Si2AsP, two-dimensional crystal, -2% biaxial strain in its plane | PBE | ionisation energy 5.49 eV
SnAsSe3, two-dimensional crystal | PBE | ionisation energy 5.09 eV
ScSbSe2Te, two-dimensional crystal, +0.5% biaxial strain in its plane | LDA (remark: doubtful) | ionisation energy 4.87 eV
Ge2SSe, two-dimensional crystal | LDA | ionisation energy 4.52 eV
BiSb5S9, sheet | PBE0@PBE | ionisation energy 6.52 eV
CdCl2, two-dimensional crystal | LDA | ionisation energy 7.93 eV
GeSe, two-dimensional crystal, +1.6% biaxial strain in its plane | PBEsol | ionisation energy 4.56 eV
BiSbSe3, two-dimensional crystal, +2% biaxial strain in its plane | HSEsol | ionisation energy 6.15 eV
Sn3Ge5S4Se4, two-dimensional crystal, +3% biaxial strain in its plane | HSE06 (remark: doubtful) | ionisation energy 5.24 eV
SnO, two-dimensional crystal, +1% uniaxial strain in its plane, at right angles to a shortest lattice vector | rSCAN (remark: doubtful: it relaxed to a cell whose proportions differ from the given one's by over 8%) | ionisation energy 5.73 eV
Ba3SnO4, two-dimensional crystal, +1% uniaxial strain along a shortest lattice vector | PW91 (remark: doubtful) | ionisation energy 3.41 eV
CdMnCl4, two-dimensional crystal | HSE06 | ionisation energy 7.82 eV
GaTe, two-dimensional crystal | LDA | ionisation energy 5.38 eV
Zr2N2ClBr, two-dimensional crystal | HSE06 (remark: doubtful) | ionisation energy 7.34 eV
WSe2, sheet | HSEsol | ionisation energy 5.60 eV
MoWTe4, two-dimensional crystal, -0.75% biaxial strain in its plane | PBE | ionisation energy 4.69 eV
Bi4SeTe5, two-dimensional crystal, +2% uniaxial strain along a shortest lattice vector, other dimensions held | PBE (remark: doubtful) | ionisation energy 5.69 eV
SnCl2, two-dimensional crystal | SCAN | ionisation energy 6.96 eV
InS, two-dimensional crystal | LAK | ionisation energy 6.73 eV
InGaS2, two-dimensional crystal, on the lattice of InGaSe2 | rSCAN (remark: doubtful) | ionisation energy 6.36 eV
SnPtSe4, sheet, +2.25% biaxial strain in its plane | rVV10 | ionisation energy 5.67 eV
WRe2S3Se3, two-dimensional crystal, -2% biaxial strain in its plane | PBEsol (remark: doubtful) | ionisation energy 4.42 eV
Mo2Se3S, two-dimensional crystal | PBE (remark: doubtful) | ionisation energy 5.61 eV
CdSn3O4, sheet, +2% uniaxial strain in its plane, at right angles to a shortest lattice vector | PW91 (remark: doubtful) | ionisation energy 4.55 eV
BP, sheet | r2SCAN | ionisation energy 5.26 eV
NbOI2, two-dimensional crystal | HSE06 | ionisation energy 5.91 eV
CrSBr, two-dimensional crystal | LDA | ionisation energy 5.64 eV
Zr2SnPtSe8, two-dimensional crystal | HSE06 | ionisation energy 5.89 eV
MnSb2F12, sheet | r2SCAN | ionisation energy 8.51 eV
MoTe2, two-dimensional crystal, +4% biaxial strain in its plane | HSE06 | ionisation energy 5.42 eV
ZrNBr, sheet | HSE06@PBE | ionisation energy 7.11 eV
Cd2SSe, two-dimensional crystal | PBE0@PBE (remark: doubtful) | ionisation energy 5.74 eV